With r²SCAN, we obtain for MnFe<sub>2</sub> in No. 12 (remark: metallic, and in good metals electrons carry most of the heat) an electronic thermal conductivity at 300 K from the Wiedemann–Franz law (PBEsol) of 8.6 W/m·K, a bulk-to-shear modulus ratio of 1.84, a longitudinal sound velocity of 5.16 km s⁻¹, a transverse elastic wave velocity v<sub>t</sub> of 2.89 km s⁻¹, an average acoustic velocity of 3.22 km s⁻¹, a Debye characteristic temperature of 415 K and a κ<sub>min</sub> of 1.1 W/m·K.
With r2SCAN+U+rVV10, we obtain for TlYFeCl<sub>6</sub> in No. 5 a m<sub>e</sub>* at 15° from [101] of 5.4 m0 and a m<sub>e</sub>* at 14° from [10−1] of 25 m0.
With HSE06, we obtain for AgCrTe2 in R3m a largest eigenvalue of the hole effective mass tensor of 1.1 m0, an effective hole mass for density of states calculations of 0.81 m0 and a N<sub>v</sub> at 300 K of 1.8e+19 per cm³.
With r²SCAN, we obtain for BaPd2Au3 in P6/mmm an electric field gradient V<sub>zz</sub> at Ba of 8.92 ×10²¹ V/m², a Ba quadrupolar asymmetry parameter η<sub>Q</sub> of 0.00, a magnitude of C<sub>Q</sub>(Ba) of 50.9 MHz, a frequency of the uppermost Ba NQR line of 25.5 MHz, an electric field gradient V<sub>zz</sub> at Pd of -7.69 ×10²¹ V/m² and a Pd quadrupolar asymmetry parameter η<sub>Q</sub> of 0.00.
With r2SCAN+rVV10, we obtain for C<sub>20</sub>H<sub>12</sub>Cd<sub>3</sub>N<sub>2</sub>O<sub>12</sub> in No. 2 a calculated band-gap energy of 2.86 eV.
With r²SCAN, we obtain for V<sub>6</sub>WGe in No. 200 a R(450 nm) of 57 %, a R(550 nm) of 61 %, a R(633 nm) of 63 % and a R(650 nm) of 63 %.
With r²SCAN, we obtain for Zr<sub>10</sub>Sn<sub>3</sub>Sb<sub>3</sub> in No. 189 an atomic volume of 22.6 Å3/atom.
Calculations on YPdZn in No. 189 with r²SCAN (remark: metallic, and in good metals electrons carry most of the heat) yield an electronic thermal conductivity from the Wiedemann–Franz law at 300 K of 13 W/m·K, a bulk-to-shear modulus ratio of 3.77, a longitudinal sound velocity of 4.19 km s⁻¹, a transverse elastic wave velocity v<sub>t</sub> of 1.85 km s⁻¹, an average acoustic velocity of 2.09 km s⁻¹, a Debye characteristic temperature of 232 K and a κ<sub>min</sub> of 0.61 W/m·K.
With r²SCAN, we obtain for HfBeSi in No. 194 a plasma frequency of 2.80 eV, a root mean square (RMS) electron velocity on the Fermi surface of 6.11 ×10⁵ m/s, a bulk resistivity × electron mean free path of 41.0 ×10⁻¹⁶ Ω m², a lowest Drude plasma frequency of 2.79 eV, a largest principal value of ω<sub>p</sub> of 2.81 eV and a best-axis ρλ of 40.1 ×10⁻¹⁶ Ω m².
Calculations on Ba7AgSb2O2 in I4/mmm with r2SCAN+rVV10 yield an electric field gradient V<sub>zz</sub> at Ag of 3.94 ×10²¹ V/m², an Ag quadrupolar asymmetry parameter η<sub>Q</sub> of 0.03, an electric field gradient V<sub>zz</sub> at Sb of -5.65 ×10²¹ V/m², a Sb quadrupolar asymmetry parameter η<sub>Q</sub> of 0.07, a magnitude of C<sub>Q</sub>(Sb) of 74.2 MHz and a frequency of the uppermost Sb NQR line of 22.2 MHz.
With r2SCAN+U, we obtain for Co<sub>2</sub>Cr<sub>3</sub>O<sub>12</sub> in No. 60 an atomic volume of 14.3 Å3/atom.
With r²SCAN, we obtain for Pb<sub>3</sub>Ga<sub>10</sub>GeO<sub>20</sub> in No. 12 a r²SCAN energy gap without spin-orbit interaction of 3.51 eV.
Calculations on AlSb (aluminum antimonide) in No. 216 with r2SCAN+rVV10 yield an energy separation between the two highest valence bands of 0.00 eV.
With r²SCAN, we obtain for Na<sub>3</sub>CrTi<sub>2</sub>S<sub>6</sub> in No. 12 a ρλ product along the least favorable axis of 530 ×10⁻¹⁶ Ω m² and a current spin polarisation P of -100 %.
Calculations on ScCo<sub>2</sub>Ni<sub>4</sub> in No. 139 with r²SCAN yield a density of states at the Fermi level of 1.11 per eV per atom.
Calculations on CsRbK<sub>2</sub>H<sub>4</sub> in No. 139 with r2SCAN+rVV10 yield an electron effective mass in the ab plane of 0.55 m0 and an effective mass of electrons along the crystallographic c axis of 0.52 m0.
With r²SCAN, we obtain for Y5NiPb3 in P63/mcm a formation energy of -0.67 eV/atom.
With r²SCAN, we obtain for Mn2Co6C in Fm-3m a plasma frequency of 3.60 eV, a root mean square (RMS) electron velocity on the Fermi surface of 2.28 ×10⁵ m/s, a bulk resistivity × electron mean free path of 11.3 ×10⁻¹⁶ Ω m² and a current spin polarisation P of 61 %.
With r²SCAN, we obtain for Ba<sub>2</sub>AuGa<sub>7</sub> in No. 115 a shortest Au–Ga distance of 2.66 Å, a Ga–Ga nearest-neighbor distance of 2.66 Å and a shortest Ba–Ga distance of 3.47 Å.
Calculations on NiPd<sub>6</sub>Au in No. 123 with r²SCAN yield a bulk modulus B of 179 GPa.
Calculations on KCrW<sub>2</sub>O<sub>8</sub> in No. 164 with r2SCAN+U yield a Cr-site μ<sub>spin</sub> magnitude (incl. SOC) of 2.38 μB.
Calculations on SrCaSi in P4/nmm with r²SCAN yield a modulus of rigidity (G) of 22.6 GPa, an E of 55.7 GPa, a Poisson's ratio ν of 0.23, a density of 2.57 g/cm³, a bulk modulus (K) of 34.5 GPa and an elastic anisotropy index Aᵁ of 0.47.
With r²SCAN, we obtain for KCr(SeO<sub>4</sub>)<sub>2</sub> in No. 12 an electron DOS mass m<sub>de</sub> of 3.4 m0, an effective density of states in the conduction band at 300 K of 1.6e+20 per cm³, a CB1–CB2 separation within the CBM spin channel of 0.08 eV, a hole effective mass m<sub>p</sub>* of 7.8 m0, an effective hole mass for density of states calculations of 8.8 m0 and a N<sub>v</sub> at 300 K of 6.5e+20 per cm³.
Calculations on CaScPt<sub>2</sub> in No. 123 with r²SCAN yield an imaginary part of the interband dielectric function at 0.5 eV of 37, an imaginary part of the interband dielectric function at 0.75 eV of 26, an imaginary part of the interband dielectric function at 1 eV of 27, an imaginary part of the interband dielectric function at 1.25 eV of 26, an imaginary part of the interband dielectric function at 1.5 eV of 16 and an imaginary part of the interband dielectric function at 2 eV of 8.3.